Within r2SCAN+rVV10, the (10-1) surface of CaAs2P (P-1) is found to have a vacuum work function of 4.71 eV.
Within r²SCAN, GaY$_3$C (Pm$\bar{3}$m) is found to have an E$_f$ of -0.60 eV/atom.
InRh$_3$Sc$_2$ (P$\bar{3}$m1) was studied in r²SCAN, where its net magnetization equals 0.00 μB/atom.
Within r²SCAN, the γ-WFe$_2$O$_6$(010) surface is found to have an adsorption energy of atomic hydrogen on a surface anion of -0.72 eV.
the Al$_2$Ca$_5$Si$_3$O$_{14}$(011) surface (P1) was studied in r²SCAN, where its surface energy per unit area equals 1.16 J m-2.
PdFe$_2$MgO$_6$ (R3) was studied in r2SCAN+U, where its E$_f$ equals -1.62 eV/atom.
SnNbTi$_2$ (Fm$\bar{3}$m) was studied in GGA-PBEsol, where its ρ equals 7.37 g cm⁻³, its formation energy ΔE$_{cp}$ relative to the most competing phases equals 65 meV/atom and its N(E$_F$) equals 0.82 per eV per atom.
A neutral oxygen-site vacancy ($\mathrm{V_{O}}$) in Os$_4$Sr$_7$O$_{19}$ (C2/m) was studied in r²SCAN, where its net magnetic moment of the vacancy supercell relative to the pristine supercell equals 1.11 μ_B.
The (01-12) surface of NiCoTe2 (P-3m1) was studied in r²SCAN, where its r²SCAN adsorption energy of H$_2$O equals -0.12 eV, its r²SCAN adsorption energy of NH$_3$ equals -0.40 eV and its r2SCAN adsorption energy difference (H$_2$O minus NH$_3$) equals 0.281 eV.
Within r2SCAN+rVV10, the ZnHg$_2$Te$_3$(130) surface (Imm2) is found to have a surface energy per unit area of 0.32 J m-2.
The (100) surface of Th4GeAs3 (Pm-3m) was studied in RPBE, where its RPBE molecular adsorption energy of N$_2$ equals -0.16 eV.
Ti$_2$Hf$_3$Ge$_3$ (P6$_3$/mcm) was studied in GGA-PBEsol, where its ρ equals 10.25 g cm⁻³, its formation energy ΔE$_{cp}$ relative to the most competing phases equals -24 meV/atom and its N(E$_F$) equals 0.44 per eV per atom.